Calculated properties

Formula; Symmetry; System; Method; Calculated electronic band gap [eV]; measured
Fe2Pd3; Cmcm; spins up-down-up-down; hybrid DFT (HSE06); 0.00; -
C28H10F8S4; P21/c; -; PBE0-1/3; 3.37; -
CaCuAuSn2; P-1; -; DFT (PBEsol); 0.00; -
Ti6RuRh; I4/mmm; -; DFT (r2SCAN); 0.00; -
In4AlP3As2; Imm2; -; DFT-LDA; 0.43; -
SnSe; P63mc; -; WC; 0.40; SnSe (orthorhombic distorted rock salt): band gap = 0.9 eV (300 K, indirect)
C6H2B2Cl2S4; P-1; at 2 GPa; GW (G0W0@r2SCAN); 4.52; -
MgVN2; P63/mmc; -; DFT (PBEsol); 0.00; -